O vacancy near the amorphous HfO$_{2}$/amorphous Al$_{2}$O$_{3}$ interface (5.0 Å into the amorphous Al2O3 from interface 1, at a site bonded to 3 Al, Fermi level at the VBM of amorphous HfO2, against O2 molecules) was studied in HISS (remark: one site in one model; includes a wider rearrangement of the stack; not converged with the cell's size; an unsure charge correction; not checked against measurements), where its formation energy (q = +1) equals 3.26 eV.

CH3CCHC(CH2)O adsorbed on Al/Cu-terminated η2-CuAl(001) (axes b < c < a) was studied in RPBE//rev-vdW-DF2 (remark: the same calculation in rev-vdW-DF2 missed its lab check), where its ΔE$_{form}$ with CH$_{4}$, H$_{2}$O and H$_{2}$ gases as the energy reference equals 5.53 eV.

Within HISS, O_i point defect near the SiO$_{2}$-on-Si$_{3}$N$_{4}$ interface (1.4 Å into the amorphous Si3N4 from interface 2, bonded to 2 Si at charge +2, bonded to 2 Si at charge -2, Fermi level at the VBM of amorphous Si3N4, against O2 molecules) (remark: one site in one model; not checked against measurements) is found to have a formation energy (q = 0) of -0.40 eV.

O interstitial near the amorphous ZrO$_{2}$/amorphous Al$_{2}$O$_{3}$ interface (5.5 Å into the amorphous Al2O3 from interface 1, bonded to 2 Al + 1 O at charge 0, bonded to 4 Al at charge -2, Fermi level at the VBM of amorphous ZrO2, against O2 molecules) was studied in HISS (remark: one site in one model; includes a wider rearrangement of the stack; not checked against measurements), where its formation energy (q = -1) equals 3.74 eV and its formation energy (q = -2) equals 6.00 eV.

Within optB88-vdW//rev-vdW-DF2, cyclic C(CH$_{2}$CH$_{3}$)CH$_{2}$CH$_{2}$CHCH adsorbed on Al-terminated Ni$_{2}$Al$_{3}$(10$\bar{1}$1) (remark: the same calculation in rev-vdW-DF2 missed its lab check) is found to have a formation energy (reference species: CH$_{4}$(g), H$_{2}$(g)) of 4.55 eV.

the Ti(CH$_{3}$)$_{2}$ adsorbate on the Si/Ti-terminated Ti$_{5}$Si$_{3}$(0001) facet was studied in optB88-vdW//rev-vdW-DF2 (remark: the same calculation in rev-vdW-DF2 missed its lab check; the program warned about an electronic state), where its formation energy referenced to solid Ti and gas-phase CH$_{4}$ and H$_{2}$ equals -0.35 eV.

Within HISS, an O vacancy near the interface of Hf0.5Zr0.5O2/SiO2 on Si(001) (2.7 Å into the amorphous Hf0.5Zr0.5O2 from interface 2, the first interface of SiO2 with Hf0.5Zr0.5O2, at a site bonded to 1 Hf + 2 Zr, Fermi level at the VBM of Si, against O2 molecules) (remark: one site in one model; not checked against measurements) is found to have a formation energy (q = +1) of 5.86 eV and a formation energy (q = 0) of 6.88 eV.

CCC adsorbed on Al-terminated D023-ZrAl$_{3}$(110) was studied in r²SCAN+rVV10//rev-vdW-DF2 (remark: the same calculation in rev-vdW-DF2 missed its lab check), where its formation energy (reference species: CH$_{4}$(g), H$_{2}$(g)) equals 4.78 eV.

Within rev-vdW-DF2, Al(Me-amd)(C2H5) adsorbed on Al/Cu-terminated θ-CuAl2(101) (Me-amd: N,N'-dimethylacetamidinate) (remark: this method missed its lab check) is found to have a ΔE$_{form}$ (ref. Al(s), CH$_{4}$(g), NH$_{3}$(g), H$_{2}$(g)) of 3.49 eV.

SiH3 adsorbed on Ni-terminated δ-Ni2Si(100) (axes b < a < c) precovered with 5.7 CO per nm² (1.05 nm² cell) was studied in RPBE//rev-vdW-DF2 (remark: the same calculation in rev-vdW-DF2 missed its lab check on clean surfaces; the layer rearranges into a higher form than its reference, and a lower one may exist), where its formation energy (reference species: SiH$_{4}$(g), H$_{2}$(g)) equals -0.47 eV and its shift in adsorption energy vs. the clean surface (positive if weaker) equals 0.83 eV.

Within HSE06+D3(BJ), near-interface V_O, amorphous HfO$_{2}$ on 1L MoS$_{2}$ (6.1 Å into the amorphous HfO2 from interface 2, at a site bonded to 3 Hf, Fermi level at the VBM of monolayer MoS2, against O2 molecules) (remark: one site in one model; not checked against measurements) is found to have a formation energy (q = +1) of 3.35 eV and a formation energy (q = 0) of 6.42 eV.

Within optB88-vdW//rev-vdW-DF2, the CHOH adsorbate on the Rh(211) slab with a pre-existing adlayer of 1.7 Cp rings/nm² (1.78 nm² cell) (remark: the same calculation in rev-vdW-DF2 missed its lab check on clean surfaces; the search may have missed a lower arrangement of the layer) is found to have a ΔE$_{form}$ with CH$_{4}$, H$_{2}$O and H$_{2}$ gases as the energy reference of 0.69 eV.

Within optB88-vdW//rev-vdW-DF2, CHCHCCHCH2CHC adsorbed on Pt(111) (remark: the same calculation in rev-vdW-DF2 missed its lab check) is found to have a formation energy (reference species: CH$_{4}$(g), H$_{2}$(g)) of 6.53 eV.

Within optB88-vdW//rev-vdW-DF2, BH$_{2}$* on Cl-precovered Ir(111), 7.8 Cl nm⁻² (1.03 nm² cell) (remark: the same calculation in rev-vdW-DF2 missed its lab check on clean surfaces; the layer rearranges into a higher form than its reference, and a lower one may exist; an adsorbed state may be short-lived; the search may have missed a lower arrangement of the layer) is found to have a formation energy (reference species: BH$_{3}$(g), H$_{2}$(g)) of -1.36 eV and a shift in adsorption energy vs. the clean surface (positive if weaker) of 0.66 eV.

HCOO adsorbed on Mo(110) precovered with 1.1 PhMe per nm² (1.75 nm² cell) was studied in optB88-vdW//rev-vdW-DF2 (remark: the same calculation in rev-vdW-DF2 missed its lab check on clean surfaces), where its ΔE$_{form}$ with H$_{2}$O, CH$_{4}$ and H$_{2}$ gases as the energy reference equals -0.31 eV.

SiHCl$_{2}$/TaSi$_{2}$(10$\bar{1}$2) (Si termination, N(CH$_{3}$)$_{2}$ precoverage 3.9 nm⁻²) (1.53 nm² cell) was studied in optB88-vdW//rev-vdW-DF2 (remark: the same calculation in rev-vdW-DF2 missed its lab check on clean surfaces; the layer rearranges into a higher form than its reference, and a lower one may exist), where its ΔE$_{form}$ with HCl, SiH$_{4}$ and H$_{2}$ gases as the energy reference equals -1.81 eV.